Calculations on a cadmium atom occupying a sodium lattice site (Cd_{Na}) in NaTl2MnCl6 (sodium thallium manganese chloride) in I4/m (substituted fraction x = 1/5) with DFT-r2SCAN yield a net spin moment of the cell of 21 μB and a largest spin moment on one atom of 3.951 μB.
Calculations on a CdTlSbBr6(11-20) slab in P312 (10.7 Å thick) with DFT-HSE06 yield an ionization energy of 7.2 eV.
Calculations on an antimony atom occupying an arsenic lattice site (Sb_{As}) in AlGa3P2As2 in Amm2 (substituted fraction x = 1/8) with PET-OMAD-S (machine-learned potential) yield a substitution energy of 0.7 eV.
With DFT-PBEsol, we obtain for Cs2LiSb in Cmcm an elastic Debye temperature of 113.5 K.
Calculations on La2PtAuGe4 (lanthanum platinum gold germanide) in P-1 with DFT-r2SCAN (remark: doubtful) yield a density of states within about 0.4 eV of the Fermi level of 0.314 states/eV per atom.
With PBEsol+D3, we obtain for Mg2Ge2PAs3 in C2 an energy of formation of -0.3 eV/atom.
Calculations on a ruthenium atom occupying an iron lattice site (Ru_{Fe}) in FeGe2 (iron digermanide) in I4/mcm (substituted fraction x = 1/8) with DFT-r2SCAN yield a lattice constant a of 5.934 Å, a lattice constant c of 4.962 Å, a mean distance from the doped site to its 10 nearest neighbours of 2.581 Å and a change in volume per atom of 1.433 %.
Calculations on a ScGeTaO6(100) slab in P4_2nm (4.6 Å thick) with HSEsol yield a theoretical band gap of 5.3 eV.
Calculations on a barium atom occupying a lanthanum lattice site (Ba_{La}) (site 2 of 2) in La2YScO6 (lanthanum yttrium scandium oxide) in R3 (substituted fraction x = 1/6) with optPBE-vdW (remark: doubtful: it includes the strain energy of another functional's geometry) yield a substitution energy of 4.0 eV.
Calculations on a neutral Ti-on-Mn antisite in TiMo2Mn in F-43m (32-atom cell) with DFT-PBEsol yield a density of states within about 0.4 eV of the Fermi level of 0.745 states/eV per atom.
With DFT-PBEsol, we obtain for the neutral indium vacancy (V_{In}) (site 2 of 4) in In6N2P3As in Cm (36-atom cell, μi = μi(pure element)) a defect formation energy of 2.2 eV.
With r2SCAN+rVV10, we obtain for the (110) surface plane of V-Ni-Cu compound V2NiCu in P4/mmm (3.5 Å thick) a work function of 4.2 eV.